## zinc-blende GaAs (space group #216), iron interstitial defect (Feᵢ), charge +1, spin 3/2, about C3v symmetry, nucleus: Ga with 4 As at 2.45 to 2.47 Å, 4.74 Å from the atom with the most spin, mean of 3 alike
DD-PBE0 on HSE06 geometries results
remark: the isotropic part lacks core polarization
⁶⁹Ga isotropic hyperfine coupling: 6.47 MHz
b(⁶⁹Ga) (axial hf term, A∥ = a + 2b): 0.55 MHz

## wurtzite GaN (space group #186), nitrogen–scandium defect pair (Nᵢ–Sc(Ga)), charge 0, spin 1/2, about C1 symmetry, nucleus: Ga with 4 N at 1.93 to 1.96 Å, 4.48 Å from the atom with the most spin
PBEsol on HSE06 geometries results
remark: the isotropic part lacks core polarization
⁶⁹Ga isotropic hyperfine coupling: 13.7 MHz
b(⁶⁹Ga) (axial hf term, A∥ = a + 2b): 1.98 MHz

## β-Ga2O3 (space group C2/m), Fe on Ga's site next to Ge on Ga's site, charge 0, spin 2, on the Ga site with 4 O at a mean 1.84 Å and the Ga site with 6 O at a mean 2.00 Å, about C1 symmetry, nucleus: Ga with 4 O at 1.81 to 1.86 Å, 3.36 Å from the atom with the most spin
DD-PBE0 on HSE06 geometries results
remark: the isotropic part lacks core polarization
⁶⁹Ga isotropic hyperfine coupling: 9.22 MHz
b(⁶⁹Ga) (axial hf term, A∥ = a + 2b): 0.63 MHz

## HfZrO₄ (space group #7), hydrogen–gallium defect pair (Hᵢ–Ga(Hf)), polar orthorhombic phase, Hf and Zr in alternate (001) planes, charge +1, spin 1/2, about C1 symmetry, nucleus: Ga with 5 O at 1.92 to 2.01 Å and 1 H at 2.15 Å, part of the defect, 2.5 Å from the atom with the most spin
HSE results
remark: a lower, rearranged state exists; the isotropic part lacks core polarization
⁶⁹Ga isotropic hyperfine coupling: -31.0 MHz
b(⁶⁹Ga) (axial hf term, A∥ = a + 2b): 0.97 MHz

## m-ZrO₂, gallium on the zirconium site (Ga(Zr)), charge 0, spin 1/2, about C1 symmetry, nucleus: Ga with 6 O at 1.91 to 2.16 Å, part of the defect, 2.16 Å from the atom with the most spin
HSE results
remark: a lower, rearranged state exists; the isotropic part lacks core polarization
⁶⁹Ga isotropic hyperfine coupling: -40.3 MHz
b(⁶⁹Ga) (axial hf term, A∥ = a + 2b): -0.72 MHz

## zinc-blende GaP (space group F-43m), Ti on Ga's site, charge -1, spin 1, about Td symmetry, nucleus: Ga with 4 P at 2.35 to 2.36 Å, 7.72 Å from the atom with the most spin, mean of 12 alike
DD-PBE0 on HSE06 geometries results
remark: the isotropic part lacks core polarization
⁶⁹Ga isotropic hyperfine coupling: 2.66 MHz
b(⁶⁹Ga) (axial hf term, A∥ = a + 2b): 0.09 MHz